Simulation summary

AlHf5Sn2 (C2/c, #15), Ti_Hf (15-fold site), 1 in 20 / DFT-r2SCAN / lattice constant a: 12.29 Å / lattice constant b: 11.03 Å / lattice constant c: 5.506 Å / mean distance from the doped site to its 15 nearest neighbours: 3.244 Å / change in volume per atom: -0.626 %
NbPt12Zn3 (P4/mmm, #123), Al_Pt (site 1 of 5), 1 in 24 / DFT-r2SCAN / lattice constant a: 3.942 Å / lattice constant c: 15.45 Å / mean distance from the doped site to its 12 nearest neighbours: 2.741 Å / change in volume per atom: 0.098 %
BaTeSe2 (C2/c) / DFT-PBEsol / lattice constant a: 6.976 Å / lattice constant b: 9.439 Å / lattice constant c: 7.366 Å / density: 5.923 g/cm³ / mean distance to the nearest neighbour: 2.775 Å / β of the conventional cell: 102.1 °
Ge5Nb4Pt5 (P1, #1) / DFT-r2SCAN / lattice constant a: 6.030 Å / lattice constant b: 7.343 Å / lattice constant c: 7.343 Å
WRuNi2 (P4/mmm) / DFT-r2SCAN / lattice constant a: 3.633 Å / lattice constant c: 3.785 Å
ScRh3B4 (P63/m), Y substituting for Sc, 1 in 4 / DFT-r2SCAN / lattice constant a: 7.723 Å / lattice constant c: 3.310 Å / mean distance from the doped site to its 20 nearest neighbours: 2.861 Å / change in volume per atom: 1.502 %
Y6As2SbBi3 (P-1), La substituting for Y (next to 3 As and 3 Bi), 1 in 18 / DFT-r2SCAN / lattice constant a: 4.339 Å / lattice constant b: 8.739 Å / lattice constant c: 9.745 Å / mean distance from the doped site to its 6 nearest neighbours: 3.143 Å / change in volume per atom: 1.014 %
Cu3Ni (I4/mmm, #139) / DFT-r2SCAN / lattice constant a: 3.570 Å / lattice constant c: 6.988 Å